tricopper silicide (space group P6_3/mmc), partner: Zn(0001), face: (0 0 1) by a learned potential, on a structure that it relaxed and DFT didn't => work of adhesion to Zn(0001) by a learned potential, on a structure that it relaxed and DFT didn't 1.88 J/m², wetting ratio with Zn(0001) by a learned potential, on a structure that it relaxed and DFT didn't 1.56, energy of the interface with Zn(0001) by a learned potential, on a structure that it relaxed and DFT didn't 0.18 J/m²
CdGa2SnAs4 (space group I-42m), partner: Zn(0001), face: (1 1 0) by a learned potential, on a structure that it relaxed and DFT didn't => work of adhesion to Zn(0001) by a learned potential, on a structure that it relaxed and DFT didn't 0.78 J/m², wetting ratio with Zn(0001) by a learned potential, on a structure that it relaxed and DFT didn't 0.647
TiTa3C4 (space group Pm-3m), partner: Zn(0001) by a learned potential, on a structure that it relaxed and DFT didn't => work of adhesion to Zn(0001) by a learned potential, on a structure that it relaxed and DFT didn't 1.46 J/m², wetting ratio with Zn(0001) by a learned potential, on a structure that it relaxed and DFT didn't 1.212